Computed values

Li₈PbGeO₈ in Amm2, No. 38 by r2SCAN (remark: doubtful: it includes the strain energy of another functional's geometry) => formation energy -1.91 eV per atom
Sc₂Ge₂Te₅ in P3̄m1, No. 164 by LDA (remark: doubtful: it includes the strain energy of another functional's geometry) => formation energy -0.70 eV per atom
AlB₂As₃ in Cmcm, No. 63 by LDA (remark: doubtful: it includes the strain energy of another functional's geometry) => formation energy 0.45 eV per atom
Ag5BiS4Cl2 in Amm2 by r2SCAN (remark: doubtful: it includes the strain energy of another functional's geometry) => formation energy -0.26 eV per atom
LuAuH₂F₂ in R3m, No. 160 by PET-MAD-S 1.6+D3(BJ) (machine-learned potential) => formation energy -1.56 eV per atom
SnPb₅C₄Ge₂ in P3m1, No. 156 by PET-MAD-S 1.6 (machine-learned potential) => formation energy 1.04 eV per atom
Na3PSe3 in P213 by LDA => formation energy -0.77 eV per atom
GaAl₃As₃Sb in Pmm2, No. 25 by MACE-MPA-0 (machine-learned potential) => formation energy -0.35 eV per atom
EuCdGeSe4 in Ama2 by PBE+U => formation energy -1.16 eV per atom
NbW₂TiSe₈ in Pmm2, No. 25 by MS2 (remark: doubtful: it includes the strain energy of another functional's geometry) => formation energy -0.73 eV per atom
Sc₃LaO₆ in R3, No. 146 by RPBE => formation energy -3.37 eV per atom
Ba₂SrZr₃O₉ in P3̄m1, No. 164 by PBE => formation energy -3.29 eV per atom
Zr₂Rh₄AlSb in R3̄m, No. 166 by r2SCAN => formation energy -0.90 eV per atom
ThIr₅ in P6/mmm, No. 191 by PET-OMat-S (machine-learned potential) => formation energy -0.43 eV per atom
TiSnS4 in C2/m by r2SCAN (remark: doubtful: it includes the strain energy of another functional's geometry) => formation energy -0.94 eV per atom
InMnZrF₇ in Cmcm, No. 63 by PBE+U => formation energy -3.35 eV per atom
ordered ZnS₀.₈Se₀.₂ in Cm, No. 8 by PBEsol => formation energy -0.78 eV per atom
Zr₃S₂Se₂Te₂ in C2/m, No. 12 by rev-vdW-DF2 => formation energy -1.31 eV per atom
LiCuSi₂ in Cmcm, No. 63 by MACE-MPA-0 (machine-learned potential) => formation energy -0.07 eV per atom
Sc₄AlInN₆ in C2/m, No. 12 by LDA (remark: doubtful: it includes the strain energy of another functional's geometry) => formation energy -1.79 eV per atom
AgGeAs in P4₂/mmc, No. 131 by PBEsol => formation energy 0.35 eV per atom
MnCu7Bi4 in Amm2 by SCAN (remark: doubtful: it includes the strain energy of another functional's geometry) => formation energy 0.15 eV per atom
Hg₂Zn₂STe₃ in Pm, No. 6 by PET-OMAD-S (machine-learned potential) => formation energy -0.26 eV per atom
HfZr₂O₆ in I4/mmm, No. 139 by PBE => formation energy -3.42 eV per atom
In2GeSiO7 in Cm by r2SCAN (remark: doubtful: it includes the strain energy of another functional's geometry) => formation energy -2.17 eV per atom
Co2PtNi in Cmmm by PBE => formation energy -0.03 eV per atom
W₂IrCo₅ in Amm2, No. 38 by r2SCAN (remark: doubtful: it includes the strain energy of another functional's geometry) => formation energy 0.01 eV per atom
TiMo₂VS₈ in P6̄m2, No. 187 by PBE+D3(BJ) => formation energy -1.06 eV per atom
SnSTe in R3m by r2SCAN => formation energy 0.00 eV per atom
NiAl in P2₁3, No. 198 by MACE-MPA-0 (machine-learned potential) => formation energy -0.63 eV per atom; vs observed: NiAl (B2, Pm-3m): formation enthalpy -120 kJ/mol
SrZrNi₁₀ in P6/mmm, No. 191 by PBE => formation energy -0.13 eV per atom
WSeTe in P6₃mc, No. 186 by vdW-DF-cx => formation energy -0.22 eV per atom